Simulation summary

The band of the C-H stretch of CH bonded to two C and Ru (5 modes per cell) at the reacting site after the step Si-H* + RuCp2 → Si-Ru(C5H5)* + CpH on Si(100)-(2×1), with one H on each dimer atom (1.2 nm² cell) was studied in r2SCAN+rVV10 (remark: not checked against measurements; the product may have lower forms), where its infrared intensity (per cell, field normal to the surface) equals 0.6 km/mol. the third transition state (TS3) in the aqueous cleavage of the Si-Si bond of SiH<sub>2</sub>(SiH<sub>3</sub>)-SiH<sub>3</sub>, a cluster model of silicon, by OH⁻ (6 further explicit waters, etchant at 1 mol/L, associative path; at this point: H transfer) was studied in ωB97M-V/SMD//B3LYP-D4, where its intrinsic atomic orbital charge on the central Si equals 0.84 e and its intrinsic atomic orbital charge on the leaving Si equals -0.03 e. Within LAK on r2SCAN geometries, a Ga atom (neighbours O at 1.83, 1.84 and 1.87 Å; nearest metal Ga at 2.71 Å; 1.72 Å from the defect) with the most spin in its sphere at an O vacancy (charge +1; the missing O was bonded to 2 Ga and 1 Zn; nearest metals Ga at 1.7 Å, Ga at 1.7 Å, Zn at 2.1 Å, Zn at 3.6 Å and Zn at 3.8 Å) in amorphous Ga-Zn oxide (Ga:Zn = 2:1) (remark: a learned potential made the glass; this form is never the stable one in HSE06) is found to have a net s spin on the atom (in its PAW sphere) of 0.064 electrons, a net p spin on the atom (in its PAW sphere) of 0.087 electrons and a net d spin on the atom (in its PAW sphere) of 0.006 electrons. Within HSE06 on r2SCAN geometries, an O atom (bonded to 3 Ga; 3.23 Å from the defect) at an O vacancy holding one H (charge -1; as H on metal; the missing O was bonded to 2 Ga and 2 Zn; nearest metals Zn at 1.6 Å, Ga at 1.8 Å, Ga at 2.1 Å, Zn at 2.2 Å and Ga at 3.2 Å) in non-crystalline Ga-Zn oxide of metal composition Ga:Zn = 5:1 (remark: such values missed their lab check; a learned potential made the glass; metals trap two of the electrons; the sign means little, as η is near 1) is found to have a quadrupole coupling C_Q of ¹⁷O of 3.94 MHz. the first intermediate in the aqueous cleavage of the Si-C bond of SiF3-CF3 (a cluster model of a low-k film, as made or after a plasma) by F⁻ (3 further explicit waters, etchant at 1 mol/L, associative path; at this point: adduct) was studied in ωB97M-V/SMD//B3LYP-D4, where its Si-C Wiberg bond order (bond to the leaving group) equals 0.63, its intrinsic atomic orbital charge on the central Si equals 1.94 e and its intrinsic atomic orbital charge on the leaving C equals 0.54 e. Within HSE06 on r2SCAN geometries, an O atom (bonded to 2 In and 2 Zn at 1.98 to 2.19 Å) in non-crystalline In-Zn oxide of metal composition In:Zn = 2:1 (pristine, quenched model 8) (remark: such values missed their lab check; a learned potential made the glass) is found to have a quadrupole coupling C_Q of ¹⁷O of -2.43 MHz. The band of the O-H stretch of OH bonded to Ga (one mode per cell) at the reacting site before the step O-Si(SiCl3)Cl2* + H2O → O-Si(SiCl3)Cl(OH)* + HCl (earlier: Si2Cl6 binds at O-H and loses Cl as HCl; SiCl3 = trichlorosilyl) on amorphous InGaZnO4 with 6.9 OH per nm² (1.2 nm² cell) was studied in r2SCAN+rVV10 (remark: one small patch, and a learned potential made the glass), where its mean length of the stretching bonds equals 0.963 Å and its Cartesian force constant between the bond's two atoms (along the bond) equals 49.6 eV/Å². Within harmonic transition-state theory on RPBE//rev-vdW-DF2, the reaction Ru(Me-amd)2(CO)* → Ru(Me-amd)2* + CO* on Al/Ru-terminated RuAl(110) (Me-amd: N,N'-dimethylacetamidinate) (remark: the saddle has no imaginary mode on a rigid slab; the barrier may be too low, as DFT didn't follow the whole path) is found to have a log10 of the forward rate constant in s⁻¹ (200 °C) of 13.0, a log10 of the forward rate constant in s⁻¹ (300 °C) of 13.1, a log10 of the forward rate constant in s⁻¹ (400 °C) of 13.1 and a log10 of the backward rate constant in s⁻¹ (300 °C, per site at unit coverages) of 1.6.